a-Zn–In–Ga–O (20.3 at.% Zn, 14.1 at.% In, 9.7 at.% Ga and 55.9 at.% O) by r2SCAN+rVV10 (remark: a learned potential made the glass) => high-frequency relative permittivity (ε∞) 4.18, relative permittivity εr (static) 13.6
a-Hf–Ta–Al–O (19.6 at.% Hf, 7.3 at.% Ta, 6.3 at.% Al and 66.8 at.% O) by r2SCAN+rVV10 (remark: a learned potential made the glass) => high-frequency relative permittivity (ε∞) 4.18, relative permittivity εr (static) 17.9
an amorphous solid of 70.1% TeO2, 24.9% WO3, 5.0% ZrO2 by moles by r2SCAN+rVV10 (remark: a learned potential made the glass) => high-frequency relative permittivity (ε∞) 4.57, relative permittivity εr (static) 26.9
amorphous Ti53Ta30Al17 oxide by r2SCAN+rVV10 (remark: a learned potential made the glass) => high-frequency relative permittivity (ε∞) 4.66, relative permittivity εr (static) 21.6
amorphous Ta53Bi47 oxide by r2SCAN+rVV10 (remark: a learned potential made the glass) => high-frequency relative permittivity (ε∞) 4.82, relative permittivity εr (static) 28.2
a-La–Ta–O (20.7 at.% La, 13.8 at.% Ta and 65.5 at.% O) by r2SCAN+rVV10 (remark: a learned potential made the glass) => high-frequency relative permittivity (ε∞) 4.11, relative permittivity εr (static) 22.7
amorphous Hf53Al25Zr22 oxide by r2SCAN+rVV10 (remark: a learned potential made the glass) => high-frequency relative permittivity (ε∞) 4.10, relative permittivity εr (static) 18.8
a-Si–Y–Al–O (17.5 at.% Si, 13.1 at.% Y, 5.8 at.% Al and 63.5 at.% O) by r2SCAN+rVV10 (remark: a learned potential made the glass) => high-frequency relative permittivity (ε∞) 2.91, relative permittivity εr (static) 9.43
a-Al–Zr–Si–Hf–O (16.6 at.% Al, 10.8 at.% Zr, 5.4 at.% Si, 3.2 at.% Hf and 63.9 at.% O) by r2SCAN+rVV10 (remark: a learned potential made the glass) => high-frequency relative permittivity (ε∞) 3.47, relative permittivity εr (static) 13.6
a-Ga–Sn–Zn–O (17.5 at.% Ga, 13.6 at.% Sn, 7.8 at.% Zn and 61.2 at.% O) by r2SCAN+rVV10 (remark: a learned potential made the glass) => high-frequency relative permittivity (ε∞) 4.08, relative permittivity εr (static) 14.1
a-Ta–Al–Bi–O (19.1 at.% Ta, 9.1 at.% Al, 4.2 at.% Bi and 67.6 at.% O) by r2SCAN+rVV10 (remark: a learned potential made the glass) => high-frequency relative permittivity (ε∞) 3.93, relative permittivity εr (static) 16.5
a-SiN0.389 (mass density 2.377 g cm⁻³) by r2SCAN+rVV10 (remark: a learned potential made the glass) => high-frequency relative permittivity (ε∞) 11.0, relative permittivity εr (static) 13.3
a-Ti–Nb–O (30.3 at.% Ti, 2.6 at.% Nb and 67.1 at.% O) by r2SCAN+rVV10 (remark: a learned potential made the glass) => high-frequency relative permittivity (ε∞) 5.63, relative permittivity εr (static) 34.3
amorphous La85Al15 oxide by r2SCAN+rVV10 (remark: a learned potential made the glass) => high-frequency relative permittivity (ε∞) 4.07, relative permittivity εr (static) 25.8
amorphous Si oxynitride with 37% N by r2SCAN+rVV10 (remark: a learned potential made the glass) => high-frequency relative permittivity (ε∞) 2.88, relative permittivity εr (static) 5.67
a-Zn–In–O (26.2 at.% Zn, 19 at.% In and 54.8 at.% O) by r2SCAN+rVV10 (remark: a learned potential made the glass) => high-frequency relative permittivity (ε∞) 4.55, relative permittivity εr (static) 15.9
a-Ta–Hf–O (18.2 at.% Ta, 12.1 at.% Hf and 69.7 at.% O) by r2SCAN+rVV10 (remark: a learned potential made the glass) => high-frequency relative permittivity (ε∞) 4.36, relative permittivity εr (static) 21.2
a-Si–B–Ti–O (17.6 at.% Si, 10.9 at.% B, 6.7 at.% Ti and 64.9 at.% O) by r2SCAN+rVV10 (remark: a learned potential made the glass) => high-frequency relative permittivity (ε∞) 2.53, relative permittivity εr (static) 5.05
a-Si–B–O–N (35.7 at.% Si, 4 at.% B, 25.9 at.% O and 34.4 at.% N) by r2SCAN+rVV10 (remark: a learned potential made the glass) => high-frequency relative permittivity (ε∞) 3.29, relative permittivity εr (static) 6.54
a-GaGeSe (atomic ratio Ga:Ge:Se = 12:25:63) by r2SCAN+rVV10 (remark: a learned potential made the glass) => high-frequency relative permittivity (ε∞) 6.65, relative permittivity εr (static) 10.4
amorphous Hf70Zn30 oxide by r2SCAN+rVV10 (remark: a learned potential made the glass) => high-frequency relative permittivity (ε∞) 4.30, relative permittivity εr (static) 18.9
amorphous Hf52Al31Si17 oxide by r2SCAN+rVV10 (remark: a learned potential made the glass) => high-frequency relative permittivity (ε∞) 3.61, relative permittivity εr (static) 12.9
a-Al–La–Ti–O (28.6 at.% Al, 6.3 at.% La, 4.3 at.% Ti and 60.9 at.% O) by r2SCAN+rVV10 (remark: a learned potential made the glass) => high-frequency relative permittivity (ε∞) 3.39, relative permittivity εr (static) 14.0
a-Ge–Si–Bi–O (24.5 at.% Ge, 5.1 at.% Si, 4.4 at.% Bi and 65.9 at.% O) by r2SCAN+rVV10 (remark: a learned potential made the glass; the cells have voids) => high-frequency relative permittivity (ε∞) 2.76, relative permittivity εr (static) 6.30